Calculated properties

With r2SCAN, we obtain for substitutional Sn on an Ga site near the amorphous HfO2/amorphous InGaZnO4 interface (distance from interface 1 into the amorphous InGaZnO4: 1.2 Å) (remark: one site in one model; shallow levels aren't counted; includes a wider rearrangement of the stack) an equilibrium charge state over the entire bandgap of amorphous InGaZnO4 of 1 e.
Calculations on the chlorine–niobium complex (Cl_O–Nb_Zr) in monoclinic zirconium dioxide (space group P21/c) (charge -2, on the O site with 3 Zr at 2.05 to 2.16 Å, atom: O with 3 Zr at 2.04 to 2.28 Å and 1 Nb at 2.23 Å, 2.2 Å from the defect) with HSE06 ΔSCF on r2SCAN geometries (remark: such values missed their lab check) yield an O 1s core-level shift relative to the same site in the perfect crystal of -0.83 eV and a ΔEB(O 1s) relative to the perfect-crystal O site average of -0.58 eV.
Calculations on the band of the bend of OH bonded to Hf and Si (mixed with the Si-O stretch of OH bonded to Si; bend of OH bonded to Si; the higher in wavenumber of 2 such; 2 modes per cell) at the reacting site before the step Hf-O-H* + TiCl4 → Hf-O-TiCl3* + HCl (earlier: HfCl4 binds at O-H and loses Cl as HCl, then H2O replaces the grafted group's Cl with OH, releasing HCl (three times)) on hydroxylated (101) face of α-cristobalite SiO2 with 4.9 OH nm⁻² present as single silanols (in-plane cell area of 1.6 nm²) with r2SCAN+rVV10 yield a share of the assigned vibration in the band of 34 %.
With r2SCAN on HSE06 geometries, we obtain for C on O's site next to W on Hf's site in monoclinic HfO2 (space group P21/c) (charge -2, spin 1, on the O site with 4 Hf at a mean 2.20 Å, about C1 symmetry, nucleus: Hf with 6 O at 2.06 to 2.28 Å and 1 C at 2.17 Å, 3.24 Å from the atom with the most spin) (remark: hardly checked against measurements for such a metal; the isotropic part lacks core polarization) a Hf-177 isotropic HFCC of 14.9 MHz and a ¹⁷⁷Hf dipolar HFC A_dip (A∥ = A_iso + 2A_dip) of 0.66 MHz.
Calculations on the aqueous reaction of the HF2⁻ ion with Ti(OH)3-NHTi(OH)3 (a model cluster for the oxidised surface of titanium nitride) that breaks the Ti–N bond (3 extra explicit H2O, [etchant] = 1 M, incoming ligand coordinates to the metal first) with ωB97M-V/C-PCM//B3LYP-D4 (remark: this method missed its lab check; includes the metal's uptake of water; the metal may hold too few waters; forms with a further bridge, which can be much lower, were left out) yield a Gibbs free energy change from the separated reactants to the product complex at 25 °C of -156.2 kJ/mol.
Calculations on the reaction RhF6* → RhF5* + F* on Rh(111) precovered with 7.9 CO per nm² (1.01 nm² cell) with RPBE//rev-vdW-DF2 (remark: it binds differently on the clean surface) yield a ΔΔE_TS (covered − clean, each vs. gas phase) of 1.59 eV.
Calculations on vacancy-assisted zirconium migration in niobium nitride (space group P-6m2) (Nb sublattice, paired with V_Nb, rich limits at the elemental references or the onset of spontaneous vacancy formation, other compounds not considered) with RPBE on r2SCAN geometries (remark: the same calculation in r2SCAN missed its lab check; diffusion in real samples may be far faster) yield an activation energy of diffusion with equilibrium vacancies, Nb-rich of 5.66 eV and an activation energy of diffusion with equilibrium vacancies, N-rich of 3.75 eV.
Calculations on SiHCl3 adsorbed on the hydroxylated (0001) surface of wurtzite ZnO with 5.6 bridging OH per nm² (adsorbed as the whole molecule, 0.92 per square nanometre) with HSE06-D3//r2SCAN+rVV10 (remark: not checked against measurements; the slab has an unscreened polarization field; at best metastable, as a reacted form is lower in r2SCAN+rVV10; a bond of the surface opens) yield an adsorption energy E_ads (negative = exothermic) of -1.96 eV.